First-principles data

Crystal; Case; Theory; Remark; Result
amorphous HfO2 with 6.7 OH per 100 Å² of surface; "diethylzinc adsorbed on a full inhibitor layer of (dimethylamino)trimethylsilane (bound by SiMe3(NMe2) + H* → SiC3H9* + C2H7N; 2.5 per nm²), 1.19 nm² cell"; r2SCAN+rVV10; "not checked against measurements; one patch of a glass that a learned potential made"; ΔE_ads for the molecularly adsorbed state (negative = stable) -0.65 eV
bare TiN(100); "reaction C5H9O2* → C5H9O* + O* at a full inhibitor layer of pivalic acid (bound by tBuCOOH → C5H9O2* + ½ H2; 3.9 per nm²), 1.78 nm² cell"; rev-vdW-DF2//r2SCAN+rVV10; "r2SCAN+rVV10 missed its lab check on layers' densities and losses; the products may lie far above their lowest places"; reaction energy ΔE, products in the adsorbed state 1.93 eV
clean W(110); "reaction MoO2Cl2 → MoO2Cl2* (between the inhibitors) at a full inhibitor layer of ethanol (bound by EtOH → C2H5O* + ½ H2; 6.7 per nm²), less one molecule per cell,, 1.48 nm² cell"; r2SCAN+rVV10; "not checked against measurements; the adsorbed precursor is ionized, so this holds only at about one per cell; the inhibitors move aside, over an unknown barrier; the reference layer relaxed to a lower form; the top may be a constrained point on the way into the layer"; reaction barrier from the adsorbed state 0.28 eV
clean Cu(111); "reaction Ru(tmm)(CO)3 → Ru(tmm)(CO)2* + CO* (Ru(tmm)(CO)3 = tricarbonyl(trimethylenemethane)ruthenium) at a full inhibitor layer of imidazole (bound by imidazole → C3H3N2* + ½ H2; 6.1 per nm²), less one molecule per cell,, 1.48 nm² cell"; r2SCAN+rVV10; "not checked against measurements; a surface atom is drawn up, over an unknown barrier"; reaction energy before product desorption, relative to the separated reactants 1.23 eV